First-principles data

formula & symmetry & case & theory & remark & result \\
\hline
monoclinic ZrO$_{2}$ & - & $\mathrm{N_{O}}$-$\mathrm{C_{O}}$ associate, charge 0, spin 1/2, on the O site with 4 Zr at a mean 2.21 Å and the O site with 3 Zr at a mean 2.09 Å, about C1 symmetry, nucleus: Zr with 6 O at 2.08 to 2.21 Å and 1 C at 2.46 Å, 3.04 Å from the atom with the most spin & r2SCAN on HSE06 geometries & this charge is never the stable one & ⁹¹Zr quadrupole coupling constant C$_{Q}$ -26.3 MHz; Voronoi spin population of the atom 0.073 electrons \\
HfZrO4 & Pc & La on Hf's site, polar orthorhombic phase, Hf and Zr in alternate (001) planes, charge +2, spin 3/2, about C1 symmetry, nucleus: Zr with 7 O at 2.03 to 2.28 Å, 8.26 Å from the atom with the most spin & HSE06 & a lower, rearranged state exists; the defect's images may have set the spin's place & ⁹¹Zr quadrupole coupling constant C$_{Q}$ 23.4 MHz; η$_{EFG}$ 0.63; Voronoi spin population of the atom 0.008 electrons; atomic s spin population ρ$_{s}$ (PAW sphere) 0.002 electrons; local p-channel spin population (PAW-sphere projection) 0.003 electrons; integrated d spin density inside the atomic PAW sphere 0.002 electrons \\